Formula	Space group	System	Method	(0001) out-of-plane strain [%]
trigonal ordered Hf0.5Zr0.5SeTe	P-3m1	(0001) in-plane biaxial strain of -1%	r2SCAN+D3(BJ)	0.582